We ran LAK ΔSCF on r2SCAN geometries on the nearest metal to an H on metal at an O vacancy holding one H (charge -1; with two electrons trapped on metals) in amorphous Ga-Zn oxide (Ga:Zn = 1:2) (remark: not checked against measurements; a learned potential made the glass; without the cell's charged background, about 0.2 eV higher per unit of positive charge; some sites may ionize in a larger cell; some sites include a lasting rearrangement of the glass; most sites are probably less stable than at charge +1) and found that its Ga 2p ⟨ΔEb⟩ over 10 Ga sites (zero at the mean Ga binding energy of the film without defects) is -0.09 eV, its lowest Ga 2p chemical shift from the mean gallium binding energy in the defect-free film (10 sites where the atom is gallium) is -0.62 eV, its XPS binding-energy shift of Ga 2p from the gallium average in the defect-free film (highest value among 10 sites where the probed atom is Ga) is 0.65 eV, its Zn 2p ⟨ΔEb⟩ over 13 Zn sites (zero at the mean Zn binding energy of the film without defects) is -0.06 eV, its lowest Zn 2p chemical shift from the mean zinc binding energy in the defect-free film (13 sites where the atom is zinc) is -0.32 eV and its XPS binding-energy shift of Zn 2p from the zinc average in the defect-free film (highest value among 13 sites where the probed atom is Zn) is 0.24 eV.

When a Ga atom (neighbours O at 1.80, 1.88 and 1.91 Å; H at 1.74 Å; nearest metal In at 3.21 Å; 1.74 Å from the defect) at an O vacancy holding two H (charge +2; as one H on metal and a hydroxyl; the missing O was bonded to 2 In and 1 Ga; nearest metals Ga at 1.9 Å, In at 2.2 Å, In at 2.2 Å, In at 3.4 Å and In at 3.7 Å) in amorphous indium gallium oxide with an atomic In:Ga ratio of 2:1 is calculated with LAK ΔSCF on r2SCAN geometries (remark: not checked against measurements; a learned potential made the glass; without the cell's charged background, about 0.2 eV higher per unit of positive charge), the Ga 2p chemical shift in binding energy, referenced to the average of all Ga sites in the defect-free film is 0.46 eV.